{"compound": "trigonal InScYN3 (11-20)", "space_group": "P3m1, #156", "system": "thickness t = 5.0 Å", "method": "DFT-PBEsol", "surface energy per unit area [J/m²]": 2.36}
{"compound": "orthorhombic WTi (1 0 0)", "space_group": "Cmmm, #65", "system": "thickness t = 4.7 Å", "method": "DFT (LDA)", "surface energy per unit area [J/m²]": 2.99}
{"compound": "bcc Fe (1 1 1)", "space_group": "Im-3m, #229", "system": "thickness t = 7.4 Å", "measured": "Fe (bcc, Im-3m): mean surface energy = 2.1 J/m²", "method": "DFT-PBE", "surface energy per unit area [J/m²]": 2.74}
{"compound": "rhombohedral Zn2PI (11-20)", "space_group": "R3m, #160", "system": "thickness t = 8.1 Å", "method": "DFT-PBEsol", "surface energy per unit area [J/m²]": 0.33}
{"compound": "ZrHfC2", "space_group": "R-3m", "system": "(10-10) surface, 3.8 Å film", "method": "DFT (r2SCAN)", "surface energy per unit area [J/m²]": 2.90}
{"compound": "YRuBi", "space_group": "F-43m", "system": "(110) surface, 7.1 Å film", "method": "MACE-MPA-0 (machine-learned potential)", "surface energy per unit area [J/m²]": 0.78}
{"compound": "AuSbTe2", "space_group": "R3m", "system": "(11-20) surface, 8.3 Å film", "method": "DFT-PBE", "surface energy per unit area [J/m²]": 0.27}
{"compound": "CsCl-type GdCd", "space_group": "Pm-3m", "system": "(110) surface, 21.0 Å film", "method": "DFT-PBEsol", "surface energy per unit area [J/m²]": 1.01}
{"compound": "hexagonal SnMn3 (0001)", "space_group": "P6_3/mmc, #194", "system": "thickness t = 4.3 Å", "method": "DFT (LDA)", "remark": "doubtful: it includes the strain energy of another functional's geometry", "surface energy per unit area [J/m²]": 1.78}
{"compound": "α-quartz SiO2 (0001)", "space_group": "P3_221, #154", "system": "thickness t = 9.2 Å", "measured": "SiO2 (quartz, P3121): mean surface energy = 0.78 J/m² (powder)", "method": "DFT (r2SCAN)", "remark": "doubtful: it includes the strain energy of another functional's geometry", "surface energy per unit area [J/m²]": 2.50}
{"compound": "CsCl-type AgLi (1 1 0)", "system": "thickness t = 6.7 Å", "method": "DFT (LDA)", "remark": "doubtful: it includes the strain energy of another functional's geometry", "surface energy per unit area [J/m²]": 0.82}
{"compound": "trigonal GeSiCSn (11-20)", "space_group": "P3m1, #156", "system": "thickness t = 5.6 Å", "method": "DFT-PBE", "surface energy per unit area [J/m²]": 0.96}
{"compound": "orthorhombic AgAu (0 1 0)", "space_group": "Pmmn, #59", "system": "thickness t = 12.1 Å", "method": "rSCAN", "remark": "doubtful: it includes the strain energy of another functional's geometry", "surface energy per unit area [J/m²]": 1.01}
{"compound": "monoclinic CoGe (1 0 0)", "space_group": "C2/m, #12", "system": "thickness t = 17.1 Å", "method": "DFT (LDA)", "remark": "doubtful: it includes the strain energy of another functional's geometry", "surface energy per unit area [J/m²]": 2.17}
{"compound": "orthorhombic NbTaAsP (0 1 0)", "space_group": "Imm2, #44", "system": "thickness t = 6.8 Å", "method": "DFT-PBEsol", "surface energy per unit area [J/m²]": 2.71}
{"compound": "HfVO4", "space_group": "Cmmm", "system": "(100) surface, 6.5 Å film", "method": "DFT (LDA)", "remark": "doubtful: it includes the strain energy of another functional's geometry", "surface energy per unit area [J/m²]": 0.90}
{"compound": "chalcopyrite InAgS2 (1 1 0)", "space_group": "I-42d, #122", "system": "thickness t = 6.2 Å", "method": "DFT-PBEsol", "surface energy per unit area [J/m²]": 0.42}
{"compound": "trigonal Li2NaH3 (10-10)", "space_group": "P-3m1, #164", "system": "thickness t = 7.9 Å", "method": "MACE-MPA-0+D3(BJ) (machine-learned potential)", "surface energy per unit area [J/m²]": 1.03}
{"compound": "orthorhombic Ta2O5 (0 1 0)", "space_group": "Cmmm, #65", "system": "thickness t = 13.1 Å", "method": "MACE-MPA-0 (machine-learned potential)", "surface energy per unit area [J/m²]": 0.69}
{"compound": "K2NiF4-type RuBa2O4 (0 0 1)", "space_group": "I4/mmm, #139", "system": "thickness t = 6.7 Å", "method": "DFT-PBEsol", "surface energy per unit area [J/m²]": 0.45}
{"compound": "tetragonal WGeSi (1 1 0)", "space_group": "I4mm, #107", "system": "thickness t = 6.9 Å", "method": "PET-OMat-S (machine-learned potential)", "surface energy per unit area [J/m²]": 1.74}
{"compound": "orthorhombic Ta2HfC3 (0 0 1)", "space_group": "Cmcm, #63", "system": "thickness t = 9.0 Å", "method": "PET-OMat-S (machine-learned potential)", "surface energy per unit area [J/m²]": 1.30}
{"compound": "BaMgC2O6", "space_group": "R-3m", "system": "(11-20) surface, 10.1 Å film", "method": "DFT-PBEsol", "surface energy per unit area [J/m²]": 0.82}
{"compound": "half-Heusler SnAuSc (1 1 0)", "space_group": "F-43m, #216", "system": "thickness t = 11.5 Å", "method": "DFT-PBE", "surface energy per unit area [J/m²]": 1.26}